DFT results

Al4SbAs3 (space group P-43m), (210) surface, ending in half a plane of SbAs over Al, from the bulk band edges | HSE | ionization energy: 5.84 eV
Cs2Nb3O5Cl7 (space group No. 15), (100) slab, outermost layer Cs, subsurface 3 Cl, from the bulk band edges | HSE | ionization energy: 7.40 eV
2-manganese tetraphosphide (space group No. 2), (10-1) slab, outermost layer P, subsurface P and Mn, from the bulk band edges | r²SCAN | ionization energy: 5.31 eV
SrSi(AsO4)2 (space group C2/m), (112) surface, ending in O over O and As, from the bulk band edges | HSE | ionization energy: 9.49 eV
PBr7 (space group Pnma), (110) surface, ending in half a plane of Br over half a plane of Br, Br, Br, half a plane of Br, half a plane of Br and P, from the bulk band edges | r2SCAN+rVV10 | ionization energy: 6.51 eV
double perovskite NaLa2IrO6, (001) slab, outermost layer 0.5 O (out of 2 O), subsurface LaO, LaO, 2 O, NaIr, 2 O, LaO, LaO, 2 O and NaIr, from the bulk band edges | HSE | ionization energy: 5.25 eV
C12H24INaO6 (space group R-3), (01-12) surface, ending in 2 H (out of H3C) over H (out of H2C2O), C, C (out of HC), H and NaO2I, from the bulk band edges | HSE | ionization energy: 5.27 eV
La5Ir2O12 (space group No. 12), (100) slab, outermost layer 2 La, subsurface 4 O, from the bulk band edges | HSE | ionization energy: 2.72 eV
Be2SnSiP4 (space group No. 82), (110) slab, outermost layer BeSnP2, subsurface P, from the bulk band edges | HSE | ionization energy: 5.62 eV
Sr2Ti6O13 (space group No. 12), (100) slab, outermost layer O, subsurface Sr, from the bulk band edges | HSE | ionization energy: 4.58 eV
LaNiSb (space group No. 216), (100) slab, outermost layer LaSb, subsurface Ni, from the bulk band edges | r²SCAN | ionization energy: 3.30 eV
cesium thiocyanate (CsSCN) (space group No. 62), (010) slab, outermost layer CsSCN, subsurface CsSCN, from the bulk band edges | HSE | ionization energy: 5.96 eV